compound & space group & case & theory & remark & result \\
\hline
the reaction H2O* → OH* + H* on Ru(10-15) precovered with 8.9 O per nm² & - & 1.35 nm² cell & rev-vdW-DF2 & this method missed its lab check on clean surfaces' barriers; the layer rearranges into a higher form than its reference, and a lower one may exist; the search may have missed a lower arrangement of the layer & activation energy (Ea) relative to the adsorbed reactant state 1.47 eV; activation barrier for the back reaction starting from separately adsorbed products 0.98 eV; apparent activation energy relative to the gas-phase reactant 0.50 eV; ΔETS relative to the clean surface (gas-phase reference for both) 0.83 eV \\
pristine Ru(0001) compared to a-SiO2 with a surface OH density of 4.1 per nm² & - & initial uptake of tricarbonyl(trimethylenemethane)ruthenium after the inhibitor 1-hexyne (100 Pa; a full layer wherever it stays), precursor gas at 10 Pa & transition-state theory on r²SCAN+rVV10 (no better than guessing on published processes) & this method missed its lab check on sticking probabilities; first steps on ideal surfaces, not a film's selectivity; one patch of a glass that a learned potential made; the reference surface relaxed to a lower form; the slab has a lower form; this approach missed its lab check on selectivity; uptake on Ru(0001) may be too low & log10 of the uptake rate ratio of Ru(0001) to SiO2 at 150 °C -88.6 \\
diamond (C) & - & Zn_i, -1 charge state with 1 unpaired e⁻, excluding scattering by free carriers & PBEsol (partly with r²SCAN force constants) + T-matrix and Boltzmann transport & the same calculation in r2SCAN missed its lab check on dopants that give free carriers; leaves out scattering by the defect's spin or reorientation; from a small supercell, whose images affect the defect strongly & phononic thermal conductivity at room temperature with 1 × 10¹⁷ defects per cubic centimeter 2290 W m-1 K-1; lattice thermal conductivity κL (300 K, 1e18 defects/cm³) 2090 W m-1 K-1; phonon contribution to the thermal conductivity at room temperature with 1 × 10¹⁹ defects per cm³ 1340 W m-1 K-1; phonon thermal conductivity at room temperature and a defect density of 1 × 10²⁰ cm⁻³ 453 W m-1 K-1 \\
zinc-blende SiGe & F-43m & vacancy of Ge next to a vacancy of Si, an ordered alloy, in its lowest form at each charge & HSEsol & the spin is unsure; not checked against measurements & ε(2-/-) − Ev 0.67 eV; ∂(ε(-1/-2) − E_VBM)/∂P 40 meV/GPa; pressure coefficient of the depth of the (-1/-2) charge transition level below the conduction band edge -57 meV/GPa \\
Cl at the asymmetric 52.2° grain boundary (3 -4 0)/(2 -11 10) (Σ75) in fcc Cu & - & lowest arrangement found, 8.34 solute atoms per nm² & r2SCAN & not checked against measurements; the solute changed the boundary's structure & segregation energy per solute, mean, from its most favourable site in bulk Cu (negative if bound) -2.34 eV \\
vacuum-separated HfO2 (011) slab containing 8 cation planes and constructed from the non-centrosymmetric orthorhombic structure (space group Pca2_1) & - & c as polar axis, peroxo groups on both surfaces from 1 additional O per 37 Å² on each & PBEsol on r²SCAN+rVV10 geometries & not checked against measurements; includes the effect of the field from its faces' net charge; it may have no barrier to the lower form; only metastable & slab energy in excess of the bulk crystal and free O2 at 0 K, divided by the total area of both surfaces 1.748 J/m2; ΔE vs. bulk m-phase (P21/c) and free O2 at 0 K 566.4 meV per cation \\
a-In–Ga–Zn–O with cation ratio In:Ga:Zn = 1:3:2 & - & O atom (bonded to 1 In, 1 Ga and 1 Zn; 3.60 Å from the defect) at interstitial H (charge +1; as a hydroxyl; nearest metals Ga at 2.4 Å, Ga at 2.5 Å, Ga at 2.5 Å, Ga at 2.7 Å and In at 3.2 Å) & r2SCAN & not checked against measurements; a learned potential made the glass; without the cell's charged background, about 0.2 eV higher per unit of positive charge; with the core hole its sign may differ & O 1s binding energy shift without final-state effects, relative to the O average in the defect-free film -0.20 eV; initial-state oxygen 1s core-electron binding energy minus that of the same atom without the defect 0.39 eV \\
amorphous InGaZnO4 of low density (5.53 g/cm³) & - & O atom (bonded to 3 In; 3.61 Å from the defect) at interstitial H (charge -1; as a hydroxyl; nearest metals Ga at 2.4 Å, Zn at 2.5 Å, Zn at 2.5 Å, Zn at 2.9 Å and Ga at 3.1 Å) & r2SCAN & such values missed their lab check; a learned potential made the glass; it may ionize in a larger cell; metals trap two of the electrons, and in HSE06 such forms are almost never as stable as charge +1; includes a lasting rearrangement of the glass & nuclear quadrupole coupling constant C_Q of ¹⁷O 3.55 MHz; asymmetry ηQ of the quadrupole coupling tensor 0.52 \\
HF/H3O⁺-mediated cleavage of the Nb–N bond in aqueous solution (oxidised niobium nitride surface modelled as a NbO(OH)2-NHNbO(OH)2 cluster) & - & with 3 extra waters treated explicitly, 1 mol L⁻¹ preassembled etchant, metal first coordinates the incoming group & PBE0-D3(BJ)/SMD//B3LYP-D4 & this method missed its lab check; the metal has fewer neighbors than in many solids, so may react far more easily than its film; the metal may hold too few waters; ωB97M-V's barriers on metals are below measured ones; forms with a further bridge, which can be much lower, were left out & Δ‡G at 25 °C (greatest increase from the reactants or any preceding local minimum) 40.4 kJ/mol; log10 of the reaction rate per bond in 1/s from the Eyring equation at 25 °C with the preassociated etchant complex at 1 M 5.7 \\
amorphous SiO2 with 4.1 Si-CH3 per nm² & - & etch step (*O)3Si(CH3) + H2O(g) → (*O)2Si(CH3)(OH) + *OH (H2O breaking the Si-O back bond), at the Si that starts bonded to O at 1.62, O at 1.64, O at 1.67 and C at 1.85 Å, whose 1.62 Å bond breaks, 1.45 nm² cell & HSE06-D3(BJ)//r²SCAN+rVV10 with a ωB97M-V cluster correction & not checked against measurements; one patch of a glass that a learned potential made; one site of one small amorphous model & adsorption energy ΔE_ads of the unreacted species (more negative = more strongly bound) -0.34 eV \\
gas-phase ion-pair formation e⁻ + phenol → Ph⁺ + OH⁻ + e⁻ & - & - & ωB97M-V//ωB97X-D3(BJ) & not checked against measurements & 0 K thermochemical threshold energy 11.16 eV \\
C vacancy near the interface of SiO2 on 4H-SiC(11-20) & - & 3.8 Å into the 4H-SiC from interface 2, at a site bonded to 4 Si, Fermi level at the VBM of 4H-SiC, against graphite & r2SCAN & one site in one model; includes a wider rearrangement of the stack; not checked against measurements & E_form(q = 0) 4.16 eV; E_form(q = -1) 6.57 eV \\
surface reaction CNH_ads → NH_ads + C_ads at the Hf/N-terminated (100) surface of HfN & - & - & rev-vdW-DF2 & this method missed its lab check; the program warned about an electronic state; the barrier may be too low, as DFT didn't follow the whole path & activation energy (Ea) relative to the adsorbed reactant state 1.34 eV \\
clean Mo(110) & - & Cl atom (in Cl2Ti; bonded to Ti, and to Mo of the surface) of the adsorbed product of the step TiCl3* → TiCl2* + Cl* (earlier: TiCl4 dissociates at its bond to Cl), adsorbed at an areal density of 0.89/nm² & r²SCAN ΔSCF on r²SCAN+rVV10 geometries & not checked against measurements; the product may have lower forms & ΔEB(Cl 2p3/2) relative to Ti-bonded Cl in TiCl4 gas with the surface's pre-adsorption work function added -2.41 eV; initial-state part of BE(Cl 2p3/2) + Φ(adsorbate-free surface) − BE(2p3/2 of Ti-bonded Cl in TiCl4 gas) -0.04 eV; Cl 2p3/2 core-level shift minus its initial-state part, both relative to Cl bonded to Ti in gas-phase TiCl4 and with the adsorbate-free surface work function added -2.37 eV \\
gas-phase reaction GeH3(CF3) → GeH3 + CF3 & - & - & a collision-limit estimate on ωB97M(2)//PBE0-D3(BJ) & not checked against measurements & log10 of an upper bound on the high-pressure rate constant in s⁻¹ at 200 °C -17.1; log10 of an upper bound on the high-pressure rate constant in s⁻¹ at 300 °C -11.0; log10 of an upper bound on the high-pressure rate constant in s⁻¹ at 400 °C -6.6 \\
subsurface interstitial S under the Si-terminated tetragonal MoSi2(112) surface & - & 1.2 S atoms/nm², most stable site 2.15 to 4.3 Å deep & rev-vdW-DF2 & metastable, as a structure with a displaced host atom lies over 1 eV lower & S local vibrational mode (LVM) frequency, lowest of three, host frozen 277 cm-1; frequency ν of the second stiffest of the three localized S modes with the host held fixed 375 cm-1; ν_max(S) (highest of 3 modes, fixed host) 499 cm-1 \\
rock-salt phase of Al0.75Sc0.25N containing 6.25 at.% Be (cation basis) with a compensating N-site vacancy fraction of 2.08% & - & cell and ions relaxed to zero stress, single Al33Sc12Be3N47 SQS cell & r²SCAN+rVV10 & not checked against measurements & a-axis length 4.171 Å \\
TlAuLi2 & F-43m & r2SCAN-relaxed structure & PBEsol + Boltzmann transport with a constant relaxation time & the same calculation in r2SCAN missed its lab check on Hall coefficients for a constant mean free path; the lattice has imaginary phonons at 295 K in one or more functionals & ordinary low-field Hall coefficient RH at 295 K (negative for electrons) 1.24 ×10⁻¹⁰ m³/C \\
bare β-Mo2N(001) & - & surface Mo atom (bonded to 3 N; 2.2 Å below the surface's top heavy atom; one of 16 alike) & PBEsol ΔSCF on r²SCAN+rVV10 geometries & its lab check passed, but had no case like this; its calibration, in a metal, may not carry over & Mo 3d5/2 core-electron binding energy (CEBE) from EF on a scale anchored to one measured line 228.07 eV \\
(111) surface of SrF2 & - & reaction Sr(acac)* + F* + Hacac(g) → Sr(acac)2* + HF(g) at a top Sr atom (originally bonded to 7 F), surface unit cell of 1.29 nm² & ωB97M-V//r²SCAN+rVV10 & not checked against measurements; crowded by its periodic images & ΔE_rxn for the ligand-uptake step 0.13 eV \\
Sm-doped tetragonal (P42/nmc) HfO2 with Sm on 6.25% of cation sites and compensating vacancies on 1.56% of O sites & - & cell and ions relaxed to zero stress, single Hf30Sm2O63 SQS cell & HSE06 on r²SCAN+rVV10 geometries & the same calculation in r2SCAN+rVV10 missed its lab check; the tetragonal cell is distorted, and is tetragonal only on average & energy referenced to the polar Pca21 structure 35.2 meV per formula unit \\
gas-phase reaction AlI3 → AlI2 + I & - & - & ωB97M(2)//PBE0-D3(BJ) & not checked against measurements & enthalpy change for the reaction at 298 K 324.3 kJ/mol \\
hydrogen-terminated germanium (100)-(2×1) with one hydrogen atom at each end of every dimer & - & band of the rock of CH3 bonded to Si (mixed with the antisymmetric Si-C stretch of CH3 bonded to Si; the 2nd highest in wavenumber of 3 such; 2 modes per cell) at the reacting site after the step Ge-H* + SiMe3(NMe2) → Ge-SiMe3* + HNMe2, 1.3 nm² supercell & r²SCAN+rVV10 & the product may have lower forms & intensity-weighted band center in the harmonic approximation 748 cm-1 \\
bare m-ZrO2(-111) surface & - & C atom (bonded to O and 2 C) of intact adsorbed acetylacetone (enol), adsorbed at an areal density of 0.75/nm² & PBEsol ΔSCF on r²SCAN+rVV10 geometries & not checked against measurements; at best metastable, as a reacted form is lower & C 1s core-electron binding energy shift (ΔCEBE) relative to C attached to O and 2 C in gas-phase 2,4-pentanedione, with bond lengths to heavy atoms of 1.25, 1.43 and 1.50 Å -1.71 eV \\